Calculated properties

The In recoil in InGaAs<sub>2</sub> (CuAu-ordered zinc blende, PKA bonded to 4 As, 144-atom supercell, 0 K, recoil ≈3° off [100], 56° from the nearest bond direction, impact parameter 1.9 Å to the As atom 4.5 Å ahead) was studied in r2SCAN molecular dynamics, where its greatest kinetic energy of any other atom (after a recoil of 18.8 eV) equals 4.7 eV and its greatest kinetic energy of any other atom (after a recoil of 20.6 eV) equals 6.1 eV.
Within r2SCAN molecular dynamics, the B recoil in boron nitride (space group F-43m, no. 216) (4 N nearest neighbours, 184-atom supercell at 0 K, initial velocity ~3° from [110] and 38° from the vector to one of those neighbours, aimed to pass 0.1 Å from the B atom 2.5 Å ahead) is found to have a greatest kinetic energy of any other atom (after a recoil of 29.7 eV) of 3.6 eV, a greatest kinetic energy of any other atom (after a recoil of 32.6 eV) of 4.5 eV, a greatest kinetic energy of any other atom (after a recoil of 35.7 eV) of 5.6 eV, a greatest kinetic energy of any other atom (after a recoil of 42.8 eV) of 8.3 eV, a greatest kinetic energy of any other atom (after a recoil of 51.4 eV) of 12.2 eV and a greatest kinetic energy of any other atom (after a recoil of 61.6 eV) of 17.1 eV.
A recoiling Sb atom in Sb2Te3 (tetradymite structure, bonded to 6 Te, 140-atom cell at 0 K, at r2SCAN+rVV10's lattice, kicked along [-0.38 -0.62 1 0.15], 31° from pointing at a bonded neighbour, on a line that passes 1.5 Å from the Te atom 2.6 Å ahead) was studied in r2SCAN molecular dynamics, where its greatest kinetic energy of any other atom (after a recoil of 6.91 eV) equals 3.1 eV, its greatest kinetic energy of any other atom (after a recoil of 7.57 eV) equals 3.4 eV and its greatest kinetic energy of any other atom (after a recoil of 8.29 eV) equals 3.7 eV.
A recoiling Al atom in Al2O3 (corundum structure, bonded to 6 O, 190-atom cell at 0 K, kicked along [0.22 -0.47 0.25 1], 41° from pointing at a bonded neighbour, on a line that passes 0.7 Å from the Al atom 2.6 Å ahead) was studied in r2SCAN molecular dynamics, where its greatest kinetic energy of any other atom (after a recoil of 4.8 eV) equals 0.7 eV, its greatest kinetic energy of any other atom (after a recoil of 8.29 eV) equals 1.6 eV, its greatest kinetic energy of any other atom (after a recoil of 14.3 eV) equals 3.8 eV, its greatest kinetic energy of any other atom (after a recoil of 17.2 eV) equals 5.0 eV, its greatest kinetic energy of any other atom (after a recoil of 20.6 eV) equals 6.7 eV and its greatest kinetic energy of any other atom (after a recoil of 24.8 eV) equals 9.1 eV.
The F recoil in aluminium trifluoride (α-AlF<sub>3</sub>, CN = 2 (Al), 176 atoms, 0 K, knock-on ~3° off a bond direction, heading into the bonded neighbour, 3° from the closest bond, θ<sub>c</sub> = 124°, miss distance 0.1 Å to the Al atom 1.8 Å in front) was studied in r2SCAN molecular dynamics, where its greatest kinetic energy of any other atom (after a recoil of 61.6 eV) equals 46.0 eV.
A recoiling Sb atom in GaSb (space group F-43m) (bonded to 4 Ga, 144-atom cell at 0 K, kicked along [0.17 -1 0.01], 48° from pointing at a bonded neighbour, on a line that passes 1.8 Å from the Ga atom 4.8 Å ahead) was studied in r2SCAN molecular dynamics, where its greatest kinetic energy of any other atom (after a recoil of 6.91 eV) equals 1.2 eV, its greatest kinetic energy of any other atom (after a recoil of 8.29 eV) equals 1.3 eV, its greatest kinetic energy of any other atom (after a recoil of 9.95 eV) equals 2.3 eV, its greatest kinetic energy of any other atom (after a recoil of 11.9 eV) equals 1.7 eV, its greatest kinetic energy of any other atom (after a recoil of 14.3 eV) equals 2.0 eV and its greatest kinetic energy of any other atom (after a recoil of 15.7 eV) equals 1.5 eV.
The O recoil in indium gallium zinc oxide (layered, Ga/Zn ordering, b < a < c, PKA with 3 In and 1 Zn nearest neighbours, 182 atoms at 0 K, fired roughly 3° away from [-100], 30° from the closest bond, track passing 1.1 Å from the In atom 1.9 Å ahead) was studied in r2SCAN molecular dynamics (remark: may be off, as a trajectory didn't conserve energy well), where its greatest kinetic energy of any other atom (after a recoil of 15.7 eV) equals 2.1 eV and its greatest kinetic energy of any other atom (after a recoil of 17.2 eV) equals 3.5 eV.